Simulation summary

N_O in a-In2O3, In–O bond distances of 2.09, 2.10 and 2.17 Å at this oxygen site before the defect is introduced by r2SCAN (remark: a learned potential made the glass; not checked against measurements, and a related check on crystals missed; the RPA puts such levels lower in energy; one site in one model; in a larger cell the conduction band may take its electrons) → transition level below conduction band (+1/-1) 0.23 eV
Al2O3 glass, reaction Al-O + HF → Al-F + H-O of one molecule with one Al-O bond, for one 1.85 Å Al–O bond chosen for its low-energy transition state, attacked Al coordinated by 5 O, leaving O by 3 Al, Al–O–Al angles 92° and 145° to that bond by r²SCAN+rVV10 (remark: barely checked against measurements; a learned potential made the glass; probably about 0.2 eV too low, to judge by coupled cluster on molecules; the search is unsure in glasses with a metal; the attacked bond doesn't fully break) → transition-state energy (relative to the free gas and the empty glass) -0.50 eV, activation barrier (from the molecule's lowest state beside the bond) 0.06 eV
oxygen vacancy with 2 adjacent Hf replaced by 2 La near the interface between amorphous HfO2 and amorphous In3GaZn2O8, z = 0.1 Å into amorphous HfO2, with z = 0 at interface 1 by r2SCAN (remark: one site in one model; a metastable level in HSE06; the same calculation in HSE06 missed its lab check) → transition level above valence band of amorphous In3GaZn2O8 (+2/+1) 0.25 eV
amorphous In-Ga-Zn oxide (In:Ga:Zn = 3:1:1), O atom (bonded to 2 In and 1 Ga; to 3 In and 1 Ga without the defect; 2.89 Å from the defect) at an O vacancy holding one H (charge -1; as H on metal; the missing O was bonded to 2 In and 1 Ga; nearest metals Ga at 1.9 Å, In at 2.2 Å, In at 2.5 Å, In at 3.5 Å and In at 3.7 Å) by HSE06 on r²SCAN geometries (remark: such values missed their lab check; a learned potential made the glass; it may ionize in a larger cell; metals trap two of the electrons, and in HSE06 such forms are almost never as stable as charge +1) → quadrupole coupling C_Q of ¹⁷O 4.48 MHz
gas-phase ion-pair formation e⁻ + HfCp2H → HfCp2⁺ + H⁻ + e⁻ by r²SCAN-D4//ωB97X-D3(BJ) (remark: not checked against measurements) → thermochemical threshold energy at 0 K 7.99 eV
gas-phase RhF2(NH2) fragmentation yielding RhF2 and NH2 by CCSD(T)//ωB97X-D3(BJ) (remark: not checked against measurements; a ground state's spin is unsure) → bond dissociation energy at 0 K 1.89 eV
beta-MgPd3 by RPBE + Boltzmann transport with electron-phonon scattering (remark: the same calculation in r2SCAN missed its lab check) → phonon-limited resistivity at 295 K 9.37 μΩ cm, electron mean free path at 295 K, as ρλ over the phonon-limited resistivity 9.03 nm
reaction of SiHCl3 with HI to form SiCl3I and H2 in the gas phase by PW6B95-D3(BJ)//ωB97X-D3(BJ) (remark: the same calculation in ωB97M-V missed its lab check on activation energies) → activation enthalpy at 298 K (from separated reactants, singlet path) 173.7 kJ/mol
a bilayer of H-WSTe (S-W-Te from the bottom) on WSe2 midway between AbA BaB and AbA CbC stacking, sites lettered from the bottom, anions in capitals, strained to a common lattice by rev-vdW-DF2 (remark: not checked against measurements; sensitive to the choice of valence shells) → energy relative to AbA BaB stacking 20.68 meV per unit cell, interlayer spacing between the facing atomic planes 3.200 Å
Cu atom dissolved interstitially in amorphous MgAl2O4, q = +2, EF = Eg/2 above the VBM, average of the lowest-energy sites of all cells by DD-PBE0 on r²SCAN geometries (remark: not checked against measurements; a learned potential made the glass) → solution energy (against a free Cu atom) -1.55 eV
amorphous InGaZnO4 with 6.9 OH groups/nm², Al atom (in C4H10Al; bonded to 2 C, and to 2 O of the surface) of reacted AlEt3 (split into C4H10Al (on O) and C2H5 (on Ga)), surface concentration Γ = 0.86 nm⁻² by PBEsol ΔSCF on r²SCAN+rVV10 geometries (remark: its lab check passed, but had no case like this; one small patch, and a learned potential made the glass; the surface is metastable, as it has a lower form; its calibration, in a metal, may not carry over; other products may be lower) → core-level Al 2p3/2 binding energy (from the vacuum level of the adsorbate-free surface, calibrated to one measured line) 77.70 eV
B-doped layered hexagonal GaN (4.17% of cation sites, layers held flat), in-plane lattice fixed to that of wurtzite (0001) at 0% biaxial strain, one Ga46B2N48 special quasirandom structure by LDA (remark: not checked against measurements) → lattice constant a 3.127 Å, lattice constant c 5.103 Å
the reaction OH* → H* + O* on Mo(111) by rev-vdW-DF2 (remark: not checked against measurements) → reaction energy (each species adsorbed separately) -0.62 eV
WO3 [#14], Mo_W defect by DD-RSH-CAM (remark: a further charge may be stable) → lowest stable charge -2 e
H-terminated Si(001)-(2×1) except at the reaction site, reaction BH3(g) → BH2* + H* (dissociative adsorption) at the two atoms of one dimer (bare Ge and bare Ge), 2.36 nm² surface cell by r²SCAN+rVV10 → zero-point correction to the activation barrier (from the adsorbed state) -0.04 eV, zero-point correction to the transition-state energy (relative to the separated reactants) 0.05 eV, zero-point correction to the adsorption energy before reaction 0.09 eV, zero-point correction to the reaction energy (from the separated reactants to the product) 0.07 eV
F on O's site in amorphous In-Ga-Zn oxide (In:Ga:Zn = 1:3:2), at an O site originally bonded to Ga at 1.85 Å, In at 2.09 Å, In at 2.09 Å by r2SCAN (remark: a learned potential made the glass; not checked against measurements; one site in one model; in a larger cell the conduction band may take its electrons) → transition level below conduction band (+1/-1) -0.46 eV
SiMe3Cl adsorbed on fluorinated monoclinic HfO2(-111), with 18.3 F per nm², adsorbed without dissociation, 0.76/nm² by r²SCAN+rVV10 (remark: the surface is metastable, as it has a lower form; a bond of the surface opens) → deformation energy of the surface 1.07 eV, deformation energy of the adsorbate 0.20 eV, interaction energy of the deformed adsorbate and surface -1.96 eV, nonlocal dispersion term of the adsorption energy -0.27 eV
the aqueous cleavage of the Si-N bond of Si(NHSiH3)2(OH)-NHSiH3 (a cluster model of silicon nitride) by water (helped by H2PO4⁻), 3 further explicit waters, etchant at 1 mol/L, associative path by ωB97M-V/SMD//B3LYP-D4 (remark: this method missed its lab check) → electronic energy of the reactant complex relative to the separated reactants -39.7 kJ/mol, electronic energy of the first transition state relative to the separated reactants (Si-O forms) 9.9 kJ/mol, electronic energy of the first intermediate relative to the separated reactants (adduct) -9.0 kJ/mol, electronic energy of the second transition state relative to the separated reactants (H transfer) -9.3 kJ/mol, electronic energy of the second intermediate relative to the separated reactants (adduct) -33.4 kJ/mol, electronic energy of the third transition state relative to the separated reactants (Si-N breaks) -27.7 kJ/mol
gaseous GaHBr2 by PBE0-D3(BJ) → dipole moment 1.45 D, HOMO energy -8.46 eV, computed HOMO-LUMO gap 6.63 eV, zero-point energy 22.7 kJ/mol, standard entropy at 298 K 322 J/(mol K), harmonic wavenumber of the strongest infrared band 599 cm-1
adsorbed CCH2CHC on Ir(111) by rev-vdW-DF2 (remark: this method missed its lab check) → formation energy (against CH4(g) and H2(g)) 3.40 eV
bare monoclinic ZrO2(-111), ligand transfer O* + SOCl2 → O-SOCl* + Cl*, which hands Cl to a top Zr atom (originally bonded to 6 O), 1.33 nm² cell by transition-state theory on r²SCAN+rVV10 (remark: not checked against measurements; the ligand ends on another atom) → log10 of the rate constant of crossing the barrier in s⁻¹ (from the adsorbed state, 150 °C) 11.8, log10 of the rate constant of crossing the barrier in s⁻¹ (from the adsorbed state, 250 °C) 11.9, log10 of the rate constant of crossing the barrier in s⁻¹ (from the adsorbed state, 350 °C) 12.0
clean Si(001)-2×1, with one C atom just under the site, reaction GeH4(g) → GeH3* + H* (dissociative adsorption) at the two atoms of one dimer (bare Si and bare Si), 2.36 nm² cell by rev-vdW-DF2//r²SCAN+rVV10 (remark: r2SCAN+rVV10 missed its lab check on barriers; a barrierless path may exist) → activation barrier (from the adsorbed state) 0.29 eV, transition-state energy (relative to the separated reactants) -0.11 eV, reverse barrier 2.22 eV, overall barrier (largest rise from any state to a later one) 0.29 eV
Al2Cl6 adsorbed on α-cristobalite SiO2(101) with 4.9 single silanols per nm², coverage 0.61 per nm², intact by r²SCAN+rVV10 (remark: partly dissociated, with a bond stretched by over 18%; at best metastable, as a reacted form is lower in r2SCAN+rVV10) → net Bader charge on the adsorbate 0.04 e, vacuum level shift on adsorption 0.64 eV
TiN(100) (clean surface), reaction [C5HF6O2]* + Ru(tmm)(CO)3 → [C5HF6O2]Ru(tmm)(CO)2* + CO (Ru(tmm)(CO)3 = tricarbonyl(trimethylenemethane)ruthenium) at a full inhibitor layer of hexafluoroacetylacetone (enol) (bound by Hhfac → C5HO2F6* + ½ H2; 2.8 per nm²), 1.78 nm² supercell by r²SCAN+rVV10 (remark: not checked against measurements; from a constrained structure, not a true saddle; its electronic state is in doubt) → activation barrier (from the adsorbed state) 5.55 eV
polar orthorhombic (Pca21) HfO2 with Sr on 3.12% of the cation sites and compensating vacancies on 1.56% of the O sites, (111) film at +1% biaxial strain, one quasi-random Hf31SrO63 cell, single domain, axis 1 the long one and 3 along the polarization as counted from fluorite by PBEsol (remark: not checked against measurements) → piezoelectric constant d33,f of a clamped film (along its normal) -1.73 pm/V
Ge–Cl cleavage reaction of Ge(OH)3-Cl with HF2⁻ in water, 3 additional explicit H₂O, etchant at 1 mol L⁻¹, associative reaction path by PBE0-D3(BJ)/SMD//B3LYP-D4 (remark: this method missed its lab check) → Gibbs energy of the reactant complex relative to the separated reactants (25 °C) 3.5 kJ/mol, Gibbs energy of the first transition state relative to the separated reactants (Ge-F forms and H transfer, 25 °C) 22.3 kJ/mol, Gibbs energy of the intermediate relative to the separated reactants (adduct, 25 °C) -5.7 kJ/mol, Gibbs energy of the second transition state relative to the separated reactants (Ge-Cl breaks, 25 °C) 2.7 kJ/mol, Gibbs energy of the product complex relative to the separated reactants (25 °C) -16.2 kJ/mol
NiSi(010) (clean surface, Pnma indexing, b = shortest axis), N atom (bonded to 2 H and N, and to Si of the surface) of intact adsorbed N2H4, surface concentration Γ = 0.89 nm⁻² by r²SCAN ΔSCF on r²SCAN+rVV10 geometries (remark: not checked against measurements; the thin slab distorts; the surface is metastable, as it has a lower form; at best metastable, as a reacted form is lower) → core-level N 1s binding-energy shift (relative to N bonded to 2 H and N in gaseous N2H4, after adding the adsorbate-free surface's work function) 0.29 eV, initial-state part of the N 1s shift (relative to N bonded to 2 H and N in gaseous N2H4, after adding the adsorbate-free surface's work function) 3.72 eV, final-state (screening) part of the N 1s shift (relative to N bonded to 2 H and N in gaseous N2H4, after adding the adsorbate-free surface's work function) -3.43 eV
amorphous In-Ga-Zn oxide (In:Ga:Zn = 1:1:4), O atom (bonded to 1 Ga and 2 Zn; to 1 Ga and 3 Zn without the defect; 3.00 Å from the defect) at an O vacancy holding one H (charge +1; as H on metal; the missing O was bonded to 1 Ga and 2 Zn; nearest metals Zn at 1.9 Å, Ga at 1.9 Å, Zn at 2.3 Å, Zn at 3.5 Å and In at 3.6 Å) by LAK on r²SCAN geometries (remark: such values missed their lab check; a learned potential made the glass) → quadrupole coupling C_Q of ¹⁷O 2.33 MHz
polar orthorhombic (Pca21) Hf0.5Zr0.5O2 with La on 6.25% of the cation sites and compensating vacancies on 1.56% of the O sites, (111) layer biaxially strained by +1%, one Hf15Zr15La2O63 quasirandom cell, no configurational averaging by LDA (remark: not checked against measurements) → mean static permittivity (at fixed strain) 24.9, static permittivity normal to the film (at fixed strain) 24.4, mean optical permittivity 5.29, static permittivity along the long axis a (at fixed strain) 21.6, static permittivity along b (at fixed strain) 26.3, static permittivity along the polar axis c (at fixed strain) 26.8
(Al, Ge)-codoped ZrO2 in the antipolar Pbca structure (12.5% and 6.25% cation substitution, respectively, with compensating vacancies at 3.12% of O sites), no applied stress, one SQS realization with cell contents Zr26Al4Ge2O62 by r²SCAN+rVV10 → effective coordination number of O 3.0, mean bond length of O 2.066 Å
thermal ALD of TiSi2 on Si-terminated C54-TiSi2(111) from Ti(N(CH3)2)3Cp, then SiH2I2, doses: 10 Pa for 2 s then 100 Pa for 10 s, with 5 s purges by a mean-field microkinetic model on optB88-vdW//rev-vdW-DF2 (worse than guessing on published processes) (remark: this model missed its lab check; the model has no sink for the precursor's carbon, so any that stays limits growth; saturation is unsure, as dense layers rebuild the surface; no growth of TiSi2, with solid SiC favoured; that may be false, as this functional puts deposition too far uphill) → net Si growth per cycle (100 °C) 0.00 atoms/nm², net Ti growth per cycle (100 °C) 0.00 atoms/nm², net Si growth per cycle (200 °C) 0.00 atoms/nm², net Ti growth per cycle (200 °C) 0.00 atoms/nm², net Si growth per cycle (300 °C) 0.00 atoms/nm², net Ti growth per cycle (300 °C) 0.00 atoms/nm²
gas-phase dissociative electron attachment e⁻ + nPr → C2H5⁻ + CH2, parent molecule: propyl radical by PBE0-D3(BJ)//ωB97X-D3(BJ) (remark: not checked against measurements) → thermochemical threshold energy at 0 K 4.53 eV